Calculations on one HCl molecule in amorphous-phase SiO2 with transition-state theory on PBE0-D3(BJ) on r2SCAN+rVV10 geometries (remark: not checked against measurements; a learned potential made the glass; uncertain by an order of magnitude or more; a real film may be far more permeable) yield a log10 of the permeability in mol/(m s Pa) (dilute gas, 200 °C, median over 5 cells) of -29.0, a log10 of the permeability in mol/(m s Pa) (dilute gas, 400 °C, median over 5 cells) of -24.9 and a log10 of the permeability in mol/(m s Pa) (dilute gas, 900 °C, median over 5 cells) of -20.6.